DFT results

| Crystal | System | Functional | Remark | Result |
|---|---|---|---|---|
| tetragonal (P42/nmc) ZrO2 with Er on 6.25% of the cation sites and compensating vacancies on 1.56% of the O sites | clamped to the polar phase's (111) plane at -2% biaxial strain, in its own lowest orientation, one quasi-random Zr30Er2O63 cell | r2SCAN+rVV10 | - | volume per cation 33.47 Å³; mean biaxial stress (tension positive) -3.2 GPa |
| sphalerite-structure AlN:Yb (8.33 at.% of cations) | stress-free, one quasi-random Al44Yb4N48 cell | r2SCAN+rVV10 | - | volume per cation 21.73 Å³ |
| Ti-doped polar orthorhombic Hf0.5Zr0.5O2 (Pca2₁) with Ti on 6.25% of cation sites | stress-free, one quasi-random Hf15Zr15Ti2O64 cell | r2SCAN+rVV10 | - | volume per cation 33.21 Å³; average polar anion displacement relative to the fluorite structure 0.283 Å |
| Pca2₁ Hf0.5Zr0.5O2 | (001) film at +1% biaxial strain, one quasi-random Hf16Zr16O64 cell | r2SCAN+rVV10 | - | volume per cation 33.96 Å³; average polar anion displacement relative to the fluorite structure 0.278 Å; mean biaxial stress (tension positive) 4.5 GPa |
| wurtzite-type AlN substituted with beryllium on 6.25% of the cation sites and compensating nitrogen vacancies on 2.08% of the nitrogen sites | stress-free, one quasi-random Al45Be3N47 cell, uniform polarization reversal through the layered hexagonal structure | r2SCAN+rVV10 | - | transition-state cell volume normalized per cation site 19.38 Å³; axial ratio c/a of the saddle-point configuration 1.293; calculated E_gap (at the transition state) 1.66 eV |
| Ga-doped wurtzite Al0.67Sc0.33N with Ga on 8.33% of cation sites | (0001) film at -3% biaxial strain, one quasi-random Al28Sc16Ga4N48 cell | r2SCAN+rVV10 | - | volume per cation 22.56 Å³; c/a 1.638; mean u parameter 0.3790; mean biaxial stress (tension positive) -10.0 GPa |
| La-substituted polar orthorhombic Hf0.5Zr0.5O2 with La on 6.25% of cation sites and 1.56% of the O sites vacant to compensate it | clamped to the polar phase's (001) plane at +3% biaxial strain, in its own lowest orientation, one quasi-random Hf15Zr15La2O63 cell | r2SCAN+rVV10 | - | volume per cation 35.35 Å³; mean biaxial stress (tension positive) 7.7 GPa |
| wurtzite-type Al0.75Sc0.25N with charge-balanced vacancy concentrations of 4.17% on the cation sublattice and 4.17% on the N sublattice | stress-free, one quasi-random Al34Sc12N46 cell, uniform polarization reversal through the layered hexagonal structure | r2SCAN+rVV10 | - | transition-state cell volume normalized per cation site 21.55 Å³; axial ratio c/a of the saddle-point configuration 1.308; calculated E_gap (at the transition state) 1.57 eV |
| antipolar Pbca-ZrO2 with 6.25% of the host cations replaced by silicon | clamped to the polar phase's (001) plane at -1% biaxial strain, in its own lowest orientation, one quasi-random Zr30Si2O64 cell | r2SCAN+rVV10 | - | volume per cation 33.30 Å³; mean biaxial stress (tension positive) 0.9 GPa |
| wurtzite AlN with Lu on 8.33% of the cation sites | (0001) film at +3% biaxial strain, one quasi-random Al44Lu4N48 cell | r2SCAN+rVV10 | - | volume per cation 22.40 Å³; c/a 1.506; mean u parameter 0.3946; mean biaxial stress (tension positive) 11.3 GPa |
| layered hexagonal Al0.67Sc0.33N with Ge donors on 12.5% of the cation sublattice and compensating metal-site vacancies on 4.17% of it, flat layers imposed | stress-free, one quasi-random Al24Sc16Ge6N48 cell | r2SCAN+rVV10 | - | volume per cation 22.07 Å³; c/a 1.254 |
| Y-doped tetragonal (P42/nmc) HfO2 with Y on 12.5% of cation sites and compensating vacancies on 3.12% of O sites | stress-free, one quasi-random Hf28Y4O62 cell | r2SCAN+rVV10 | the tetragonal cell is distorted, and is tetragonal only on average | volume per cation 33.37 Å³ |